First-principles data

Q: What does r²SCAN give for the Σ67 (337)[1-10] symmetric tilt grain boundary in fcc Au (remark: a lower structure may exist; may depend on the cell's size)?
A: The minimum Au-Au internuclear distance is 2.73 Å.